First-principles data

| crystal | space group | functional | mean distance from Li to its 6 nearest neighbours [Å] |
|---|---|---|---|
| CuMg2LiAg4Sc8 | Imm2 | r2SCAN meta-GGA | 3.028 |